Calculated properties

trigonal HgSbAsO<sub>6</sub> (space group P312)
functional: WC
remark: doubtful: it includes the strain energy of another functional's geometry
energy of mixing from HgAs2O6 and HgSb2O6 in the P-31m structure: 13.03 meV/atom